With DFT (PBEsol), we obtain for ordered ZrRhIn₀.₅Ga₀.₅ (Amm2) a density of states within about 0.4 eV of the Fermi energy of 0.713 states/eV per atom and a mixing enthalpy with respect to P-6m2 ZrRhGa and P-6m2 ZrRhIn of 21.80 meV per atom.